Simulation summary

crystal	space group	method	result
monoclinic RbTl2RuF8	P2/m	r2SCAN meta-GGA	electron density-of-states effective mass 21 m_e; effective density of states in the conduction band at 300 K 2.4e+21 cm^-3; splitting between the lowest CB and the next like-spin CB 0.03 eV; valence-band hole effective mass 2.3 m_e; hole density-of-states effective mass 2.7 m_e; N$_{V}$ (300 K) 1.1e+20 cm^-3
MgCrF$_{6}$	P312, no. 149	r²SCAN+U	electron density-of-states effective mass 10 m_e; effective density of states in the conduction band at 300 K 8.3e+20 cm^-3; splitting between the lowest CB and the next like-spin CB 1.54 eV; valence-band hole effective mass 11 m_e; hole density-of-states effective mass 19 m_e; N$_{V}$ (300 K) 2.1e+21 cm^-3
NaY(BH4)4	Cmcm	r2SCAN meta-GGA	electron density-of-states effective mass 2.0 m_e; effective density of states in the conduction band at 300 K 7.2e+19 cm^-3; energy separation between the two lowest conduction bands 0.00 eV; valence-band hole effective mass 4.7 m_e; hole density-of-states effective mass 12 m_e; N$_{V}$ (300 K) 1.1e+21 cm^-3
C34H22S4	C2/m	r²SCAN+rVV10	electron density-of-states effective mass 3.5 m_e; effective density of states in the conduction band at 300 K 1.7e+20 cm^-3; energy separation between the two lowest conduction bands 0.45 eV; valence-band hole effective mass 2.0 m_e; hole density-of-states effective mass 2.3 m_e; N$_{V}$ (300 K) 8.8e+19 cm^-3
Cs2SbAs	Imm2	r²SCAN+rVV10	electron density-of-states effective mass 0.54 m_e; effective density of states in the conduction band at 300 K 1e+19 cm^-3; energy separation between the two lowest conduction bands 1.73 eV; valence-band hole effective mass 2.1 m_e; hole density-of-states effective mass 3.6 m_e; N$_{V}$ (300 K) 1.7e+20 cm^-3
LiAl5S8	F-43m	r2SCAN meta-GGA	electron density-of-states effective mass 0.86 m_e; effective density of states in the conduction band at 300 K 2e+19 cm^-3; energy separation between the two lowest conduction bands 0.00 eV; valence-band hole effective mass 1.1 m_e; hole density-of-states effective mass 7.3 m_e; N$_{V}$ (300 K) 5e+20 cm^-3
BaReO$_{4}$F	C2/m, no. 12	r2SCAN meta-GGA	electron density-of-states effective mass 3.1 m_e; effective density of states in the conduction band at 300 K 1.3e+20 cm^-3; energy separation between the two lowest conduction bands 0.09 eV; valence-band hole effective mass 15 m_e; hole density-of-states effective mass 24 m_e; N$_{V}$ (300 K) 2.9e+21 cm^-3
RaTlBi	P3m1, no. 156	r²SCAN+rVV10	electron density-of-states effective mass 1.5 m_e; effective density of states in the conduction band at 300 K 4.8e+19 cm^-3; energy separation between the two lowest conduction bands 0.72 eV; valence-band hole effective mass 0.42 m_e; hole density-of-states effective mass 2.3 m_e; N$_{V}$ (300 K) 9e+19 cm^-3